[G0W0 with spin-orbit coupling] Sr2HfZrO6 [P21/c]: calculated band gap = 6.19 eV
[HSE06] β-niobium oxyphosphate [P21/c]: calculated band gap = 4.10 eV